Calculated properties

When Sc2SSe2 (Immm) is calculated with LDA, the shear modulus (Hill average) is 39.80 GPa, the Young's modulus (Hill average) is 98.51 GPa, the Poisson's ratio (Hill average) is 0.238, the longitudinal speed of sound in a polycrystal is 5.157 km/s, the transverse speed of sound in a polycrystal is 3.025 km/s and the elastic Debye temperature is 359.8 K.

We ran r2SCAN+rVV10 on NiSe (R-3m) (on the lattice of NiTe) and found that its lowest optical phonon at the zone centre (negative if imaginary) is 89.28 cm⁻¹.

When ordered Ga0.2Al0.8As (Cm) is calculated with r2SCAN+D4+SOC, the hole mass (harmonic mean over directions) is 0.234 m_e.

We ran HSEsol on Cd2Zn3O5 (R3m) and found that its volume is 13.1 Å³ per atom.

We ran LDA on RbO2Cl (Cmcm) (+5.4% shear strain between [001] and [100]) and found that its calculated band gap is 1.92 eV.

When ordered Mg0.25Zn0.75S0.5Se0.5 (Pm) is calculated with r2SCAN, the mean electronic relative permittivity is 5.387 and the long-wavelength refractive index (mean over directions) is 2.321.

When HfZrS4 (P2/m) (-1% uniaxial strain along [010]) is calculated with CAM-B3LYP, the calculated band gap is 4.36 eV.

When PbTi2SnO6 (Amm2) (+1.2% biaxial strain in the (001) plane) is calculated with r2SCAN, the static dielectric constant is 38.2.